First-principles data

rock-salt SrO by r2SCAN => density 5.01 g/cm³, energy above competing phases -830 meV/atom, cohesive energy 5.29 eV/atom [experiment: density 5.1 g/cm³ (cubic, 298 K), cohesive energy 240.9 kcal/mol (experimental atomization energy per formula unit)]
O1 Zr4 (Pm3̄m) by r2SCAN => density 6.72 g/cm³, energy above competing phases 35 meV/atom, cohesive energy 6.30 eV/atom, states at Fermi level 0.66 per eV per atom
Nb3 O1 (R3̄c) by r2SCAN => density 8.22 g/cm³, energy above competing phases 142 meV/atom, cohesive energy 6.50 eV/atom, states at Fermi level 0.62 per eV per atom
Co1 Gd7 O16 Sc8 (R3̄m) by r2SCAN => density 5.43 g/cm³, energy above competing phases 307 meV/atom, cohesive energy 6.35 eV/atom, states at Fermi level 0.14 per eV per atom
Ga1 O3 Si1 (I4₁/a) by r2SCAN => density 3.07 g/cm³, energy above competing phases 133 meV/atom, cohesive energy 5.59 eV/atom
Al2 Ga2 Mn3 (C2/m) by r2SCAN => density 6.01 g/cm³, energy above competing phases 37 meV/atom, cohesive energy 3.45 eV/atom, states at Fermi level 0.38 per eV per atom
Rh2O3(II)-type Ga₂O₃ by r2SCAN => density 6.63 g/cm³, energy above competing phases 77 meV/atom, cohesive energy 4.85 eV/atom [experiment: Ga2O3 (C2/m): cohesive energy 4.94 eV per atom (heats of formation); Ga2O3 (corundum, R-3c): density 6.44 g/cm³ (calculated from unit cell)]
Mo3 Rh1 Ta4 (Pmmm) by r2SCAN => density 14.08 g/cm³, energy above competing phases 10 meV/atom, cohesive energy 7.08 eV/atom, states at Fermi level 0.59 per eV per atom
Cu2 Ge1 S1 Se2 (Cc) by r²SCAN+rVV10 => density 5.37 g/cm³, energy above competing phases 31 meV/atom, cohesive energy 3.77 eV/atom
As2 Ba1 (Pc) by r2SCAN => density 5.27 g/cm³, energy above competing phases -1 meV/atom, cohesive energy 3.56 eV/atom
Al2 Mg1 Se4 (R3̄m) by r²SCAN+rVV10 => density 3.90 g/cm³, energy above competing phases 23 meV/atom, cohesive energy 4.00 eV/atom
Co4 Ge6 Mn1 (I4̄2m) by r2SCAN => density 7.61 g/cm³, energy above competing phases 66 meV/atom, cohesive energy 4.20 eV/atom, states at Fermi level 0.28 per eV per atom
Al2 C1 Ta4 (Fd3̄m) by r2SCAN => density 12.43 g/cm³, energy above competing phases 58 meV/atom, cohesive energy 7.09 eV/atom, states at Fermi level 0.32 per eV per atom
rhombohedral Sb₂Se₃ by optB86b-vdW => density 5.89 g/cm³, energy above competing phases -42 meV/atom [experiment: Sb2Se3 (orthorhombic, Pnma): density 5.81 g/cm³ (298 K)]
pyrochlore Nd₂Ir₂O₇ by r2SCAN => density 9.28 g/cm³
CuAlOSe (P4/nmm) by r2SCAN => density 5.01 g/cm³, energy above competing phases 244 meV/atom, cohesive energy 4.64 eV/atom
1T-PdTe₂ by vdW-DF-cx => density 8.29 g/cm³, energy above competing phases -47 meV/atom, states at Fermi level 0.49 per eV per atom [experiment: density 8.3 g/cm³ (Cd(OH)2 (C6) type, single crystal, X-ray density)]
N1 O1 Sc2 (R3̄m) by r²SCAN+rVV10 => density 4.49 g/cm³, cohesive energy 6.86 eV/atom, states at Fermi level 0.267 per eV per atom
Cl2 Cs1 Hg1 N1 O3 (P6₃/mmc) by r²SCAN+rVV10 => density 4.68 g/cm³, energy above competing phases -5 meV/atom, cohesive energy 3.22 eV/atom
CaPb15Se16 (Im-3m) by r²SCAN+rVV10 => density 7.95 g/cm³, energy above competing phases 4 meV/atom, cohesive energy 3.64 eV/atom
Ga5As3Te3 (Pmm2) by r2SCAN => density 5.43 g/cm³, energy above competing phases 19 meV/atom, cohesive energy 3.10 eV/atom
La2Pd3Al2 (Cmcm) by r2SCAN => density 7.22 g/cm³, energy above competing phases 3 meV/atom, cohesive energy 4.79 eV/atom, states at Fermi level 0.52 per eV per atom
Ga1 S2 Tb3 (Immm) by HSE06 => density 7.42 g/cm³, energy above competing phases 12 meV/atom
anti-Ruddlesden–Popper Ca₄Bi₂O by r²SCAN+rVV10 => density 5.41 g/cm³, energy above competing phases -65 meV/atom, cohesive energy 4.16 eV/atom
AlNbO4 (P-421m) by r2SCAN => density 4.93 g/cm³, energy above competing phases 53 meV/atom, cohesive energy 6.60 eV/atom
Bi1 Pb7 (Fm3̄m) by r²SCAN+rVV10 => density 11.24 g/cm³, energy above competing phases 10 meV/atom, cohesive energy 3.02 eV/atom, states at Fermi level 0.41 per eV per atom
Lu2SiO5 (P21/c) by r²SCAN+rVV10 => density 7.95 g/cm³, energy above competing phases 11 meV/atom, cohesive energy 7.19 eV/atom [experiment: Lu2SiO5 (C2/c): density 7.4 g/cm³]
TiHCl (R-3m) by r2SCAN => density 3.21 g/cm³, energy above competing phases 49 meV/atom, cohesive energy 3.90 eV/atom
Hf3 O10 Sr4 (I4/mmm) by r²SCAN+rVV10 => density 7.11 g/cm³, energy above competing phases 33 meV/atom, cohesive energy 6.92 eV/atom
ordered Mg₀.₅Cd₀.₂₅Zn₀.₂₅Se (I4̄2m) by r²SCAN+rVV10 => density 4.39 g/cm³, energy above competing phases 20 meV/atom, cohesive energy 3.29 eV/atom
ordered Ba₁.₈₇₅Sr₀.₁₂₅Ti₃O₈ (Cm) by r2SCAN => density 4.80 g/cm³, energy above competing phases 77 meV/atom, cohesive energy 6.45 eV/atom
Ag1 Cu1 Ge2 Li4 (I4̄2d) by r²SCAN+rVV10 => density 5.17 g/cm³, energy above competing phases 3 meV/atom, cohesive energy 3.05 eV/atom, states at Fermi level 0.28 per eV per atom